formula & symmetry & functional & remark & net moment [μB/atom] \\
\hline
orthorhombic Mn5PtGa2O12 & #71 & r2SCAN meta-GGA & the magnetic order is undecided & 0.45 \\
monoclinic C6Cl2F4 & #12 & r2SCAN+rVV10 & - & 0.00 \\
rutile MnF2 & - & r2SCAN meta-GGA & - & 0.00 \\
tetragonal LiSc(SO4)2 & #84 & r2SCAN meta-GGA & - & 0.00 \\
rhombohedral SiO2 & #155 & r2SCAN0 & - & 0.00 \\
Mn2B & I4/mcm & DFT (PBE) & - & 0.00 \\
MgPb5 & P63/mmc & r2SCAN meta-GGA & - & 0.00 \\
orthorhombic LaRhGe & #62 & r2SCAN meta-GGA & - & 0.00 \\